First-principles data

| Formula | Space group | Method | Result |
|---|---|---|---|
| monoclinic In6As2PSb3 | No. 12 | PET-MAD-S 1.6 (machine-learned potential) | transverse speed of sound in a polycrystal 1.933 km/s; elastic Debye temperature 219.7 K |
| tetragonal In4PAsSb2 | No. 115 | DFT (LDA) | bulk modulus 54 GPa |